Sr₂₄CrHf₅O₃₆ (space group P-3) by r2SCAN0 (remark: the magnetic order is undecided) → magnetization M 0.03 μB per atom
Zr₃NbN₄ (space group Pm-3m) by DFT (r2SCAN) → magnetization M 0.00 μB per atom
L12 Fe₃Al by DFT (r2SCAN) → magnetization M 1.80 μB per atom [experiment: Fe3Al (Fm-3m): saturation moment per atom = 1.3 μB]
WIr4 (space group R-3m) by DFT (r2SCAN) → magnetization M 0.00 μB per atom
NaCuIn₄ (space group Cmcm) by DFT (r2SCAN) → magnetization M 0.00 μB per atom
KMgAs (space group P4/nmm) by r2SCAN+rVV10 → magnetization M 0.00 μB per atom
BaNi₂Cu₃ (space group P6/mmm) by DFT (r2SCAN) → magnetization M 0.00 μB per atom
Sn3WO6 (space group R-3) by DFT (r2SCAN) → magnetization M 0.00 μB per atom
CeSbS (space group P4/nmm) by r2SCAN+rVV10 (remark: the magnetic order is undecided) → magnetization M 0.00 μB per atom
La₁₁CeAu₁₂Bi₁₆ (space group P-4) by HSEsol → magnetization M 0.03 μB per atom
Cu₂VO₃(AsO₄) (space group Cm) by r2SCAN+U+rVV10 → magnetization M 0.00 μB per atom
La₂NiGaSi₂ (space group Pmm2) by DFT (r2SCAN) → magnetization M 0.00 μB per atom
AgZn₂InPo₄ (space group I-42m) by DFT (r2SCAN) → magnetization M 0.00 μB per atom
ordered In₀.₅Ga₀.₅Se (space group P3m1) by rev-vdW-DF2 → magnetization M 0.00 μB per atom
Zr₃Bi₂Te (space group Cmcm) by DFT (r2SCAN) → magnetization M 0.00 μB per atom
WTe₂ (space group Pmn2₁) by optB86b-vdW → magnetization M 0.00 μB per atom
Sr2MgTeO6 (space group C2/m) by DFT (r2SCAN) → magnetization M 0.00 μB per atom
V3AlH3 (space group Pm-3n) by DFT (r2SCAN) → magnetization M 0.00 μB per atom
SrCoB (space group P4/nmm) by DFT (r2SCAN) → magnetization M 0.00 μB per atom
NiRhAs (space group P4mm) by DFT (r2SCAN) (remark: the magnetic order is undecided) → magnetization M 0.08 μB per atom
BaIn₂Al₂ (space group I4/mmm) by r2SCAN+rVV10 → magnetization M 0.00 μB per atom
Li₄Ni₃Sn₅O₁₆ (space group P1) by hybrid DFT (HSE06) → magnetization M 0.00 μB per atom
Ca₃NiV₁₂O₃₂ (space group C2/m) by r2SCAN+U (remark: the magnetic order is undecided) → magnetization M 0.04 μB per atom
Tl₂Mo₂TeO₉ (space group C2/c) by r2SCAN+rVV10 → magnetization M 0.00 μB per atom
Y7In8VTe16 (space group R-3m) by HSEsol → magnetization M 0.08 μB per atom
Zn₅Al₇ (space group Pmm2) by DFT (r2SCAN) → magnetization M 0.00 μB per atom
In₂GaP₃ (space group I-4m2) by r2SCAN+rVV10 → magnetization M 0.00 μB per atom
Nd4Mg3Co2 (space group P2/m) by DFT (LDA) (remark: 4f moments left out) → magnetization M 0.00 μB per atom
ZnIn2SnO6 (space group Ibca) by DFT (r2SCAN) → magnetization M 0.00 μB per atom
Ta6W3Mo (space group P21/m) by DFT (r2SCAN) → magnetization M 0.00 μB per atom
Ag₂PbZnTe₃S (space group Cm) by r2SCAN+rVV10 → magnetization M 0.00 μB per atom
PdTe4 (space group Pmna) by DFT (r2SCAN) → magnetization M 0.00 μB per atom